Q: What does DFT (PBE) give for cubic perovskite potassium magnesium trifluoride in Pm3̄m ((110) in-plane biaxial strain of -0.5%)?
A: The density is 3.040 g/cc, the average distance from each atom to its closest neighbor is 2.183 Å, the distance from magnesium to the closest atom in its first coordination shell is 2.013 Å, the longest Mg bond length in the first coordination shell is 2.021 Å and the strain perpendicular to the (110) plane is 0.305 %.
When unstrained KMgF3 (perovskite, Pm-3m) is measured, the density is 3.15 g/cm³.

Task: estimate the DFT (PBEsol) result for ScGaO₃ in R3c.
Answer: density 5.088 g/cc, average distance from each atom to its closest neighbor 1.960 Å, a-axis length 5.173 Å, lattice parameter c 13.75 Å and Sc-site bond length averaged over the 6 nearest neighbours 2.114 Å